First-principles data

Zn4CdS5 [R3m]
functional: TPSS
hole eff. mass (directional harmonic avg.): 0.562 m_0